{"formula": "SnZrNb2S8", "sg": "P3m1", "xc": "PBE+D3(BJ)", "formation energy from the elements [eV per atom]": -1.08}